Computed values

[harmonic transition-state theory on optB88-vdW//rev-vdW-DF2] H abstraction from SiHN(C(CH₃)(NCH₃))(CH₃)* by the Si-terminated CoSi₂(111) surface to give SiN(C(CH₃)(NCH₃))(CH₃)* and H* (remark: the same calculation in rev-vdW-DF2 missed its lab check on barriers): 200 °C forward rate constant, log10(k/s⁻¹) = 2.5, 300 °C forward rate constant, log10(k/s⁻¹) = 4.4, 400 °C forward rate constant, log10(k/s⁻¹) = 5.7, log10(k_rev/s⁻¹) at 300 °C, per site at unit coverages = 2.3
[PBEsol] Ruddlesden-Popper Ba3Zr2O7, (001) film at -2% biaxial strain, space group Ccce, the ideal Ruddlesden-Popper cell's axes a ≤ b (remark: not checked against measurements): unit-cell dimension a = 4.098 Å, cell parameter along the b axis = 4.098 Å, unit-cell edge length c = 22.060 Å, volume per formula unit = 185.24 Å^3, average cation–anion–cation bond angle between linked octahedra = 169.3 degrees
[r²SCAN on HSE06 geometries] zircon-type HfSiO₄, V(O), charge -1, spin 1/2, about Cs symmetry, nucleus: O with 1 Si at 1.69 Å and 2 Hf at 2.09 to 2.23 Å, 3.94 Å from the atom with the most spin, mean of 2 alike (remark: this charge is never the stable one; the sign means little, as η is near 1): oxygen-17 quadrupole coupling constant (QCC) = 2.61 MHz
[rev-vdW-DF2] Cp adsorbed on Al/Ni-terminated NiAl(110) precovered with 2.1 I per nm², periodic surface cell of 0.94 square nanometres: net Bader charge of the adsorbate = -0.91 e, work-function difference between the surface with and without the adsorbate = -0.45 eV, highest harmonic wavenumber of the adsorbate = 3102 cm^-1
[PBEsol ΔSCF on r²SCAN+rVV10 geometries] fluorinated monoclinic ZrO2(-111), with 18.0 F per nm², surface Zr atom (bonded to 5 F and 4 O; 2.1 Å below the surface's top heavy atom; one of 3 alike) (remark: its lab check passed, but had no case like this; the surface is metastable, as it has a lower form; less sure for a transition metal in a compound): Zr 3d5/2 chemical shift referenced to the substrate's own Zr 3d5/2 line = 1.28 eV
[scalar-relativistic LDA] Cr + Te system (two neutral atoms in free space), lowest-lying state found, central collision (b = 0), energy in the centre-of-mass frame (remark: not checked against measurements): distance of closest approach at 1000 eV = 0.613 Å, distance of closest approach at 3000 eV = 0.4348 Å
[scalar-relativistic ωB97M-V] Br + Zr system (two neutral atoms in free space), lowest electronic state obtained, classical binary collision, repulsive part of the potential only, energy in the centre-of-mass frame (remark: not checked against measurements): σ_MT(E = 100 eV) = 4.86 Å², σ_MT(E = 300 eV) = 2.96 Å², σ_MT(E = 1000 eV) = 1.54 Å², σ_MT(E = 3000 eV) = 0.815 Å²
[rev-vdW-DF2 with spin-orbit coupling] few-layer WS₂ (8 layers, stacked AbA/BcB/CaC/AbA/BcB/CaC/AbA/BcB), stacking order: bottom → top, anions: uppercase (remark: not checked against measurements): proportion of the valence-band-edge state localised in layer 6 from the bottom = 29 %, proportion of the valence-band-edge state localised in layer 7 from the bottom = 44 %, proportion of the valence-band-edge state localised in layer 8 from the bottom = 16 %, conduction band edge E_c at 0.53 of the Γ–K distance from the zone center, relative to the vacuum level on the upper side = -4.727 eV, wavefunction weight on layer 1 from the bottom at the conduction band edge E_c = 32 %, wavefunction weight on layer 2 from the bottom at the conduction band edge E_c = 38 %
[HSE06-D3(BJ)//r²SCAN+rVV10] amorphous Si3N4 with 4.3 NH2 and 4.3 NH per nm², reaction [C5H7O2]* + Mo(C6H6)2 → [C5H7O2]Mo(C6H6)* + C6H6 at a full inhibitor layer of acetylacetone (enol) (bound by Hacac + NH2* → C5H7O2* + NH3; 3.4 per nm²), 1.16 nm² cell (remark: not checked against measurements; a structure isn't fully relaxed; its edge-sharing tetrahedra may be unusually reactive; one patch of a glass that a learned potential made; the slab has a lower form): E(adsorbed products) − E(separated reactants) = 0.86 eV, reaction energy from the separated reactants to the separated products = 1.37 eV
[harmonic transition-state theory on rev-vdW-DF2] reaction Ta(HN(CH3)2)(N(CH3)2)N* → Ta(N(CH3)2)N* + HN(CH3)2* on N-terminated ε-TaN(10-11) (remark: this method missed its lab check on barriers): 200 °C forward rate constant, log10(k/s⁻¹) = 1.6, 300 °C forward rate constant, log10(k/s⁻¹) = 3.9, 400 °C forward rate constant, log10(k/s⁻¹) = 5.4, log10(k_rev/s⁻¹) at 300 °C, per site at unit coverages = 1.7
[ωB97M-V//ωB97X-D3(BJ)] F⁻ + BF₂ dissociation channel of isolated BF₃⁻ (remark: not checked against measurements; the ion is at best metastable): ΔE_diss(0 K) = 3.42 eV
[ωB97M-V//ωB97X-D3(BJ)] the gas-phase dissociation Mo(CO)3(CNMe)⁺ → Mo(CO)2(CNMe) + CO⁺, CNMe: methyl isocyanide (remark: not checked against measurements; far from the other functionals): ΔE_diss(0 K) = 9.05 eV
[PBEsol] bare silicon (001) surface with a 2×1 reconstruction, band of the torsion of SiH2 bonded to Si (mixed with the motion of the slab's own bonds; the lower in wavenumber of 2 such; one mode per cell) at the reacting site after the step Si2H6(g) → Si2H5* + H* (at the two atoms of one dimer (bare Si and bare Ge)), slab model with a cell area of 2.4 nm² (remark: the product may have lower forms; less sure, as it couples to atoms that were held): harmonic vibrational wavenumber ν̃ = 311 cm^-1
[r²SCAN+rVV10] wurtzite AlN with La on 16.7% of the cation sites, (0001) film at +1% biaxial strain, one quasi-random Al40La8N48 cell: crystallographic density = 4.129 g/cm³, effective polar phonon frequency perpendicular to c = 511 cm^-1, effective polar optical phonon frequency parallel to the c axis = 472 cm^-1
[r²SCAN on r²SCAN+rVV10 geometries] amorphous organosilica (SiCOH) with a quarter of its siloxane linkages replaced by Si-CH₂-Si (represented by Si₃₂C₁₆O₄₈H₃₂), reaction Si-O + NH3 → Si-NH2 + H-O of one molecule with one Si-O bond, a single typical 1.62 Å bond between the attacked Si (bound to 4 O) and the leaving O (bound to 2 Si, bond angle 144°) (remark: not checked against measurements; the glass is a bond-switching model): energy of the unreacted molecule adjacent to the bond vs. the isolated molecule and guest-free glass = 0.08 eV
[RPBE//rev-vdW-DF2] Ir(CH₂CHCHCH₂) adsorbate on Ir(111) (remark: the same calculation in rev-vdW-DF2 missed its lab check): reaction energy of formation from solid iridium, gaseous CH₄ and gaseous H₂ = 4.73 eV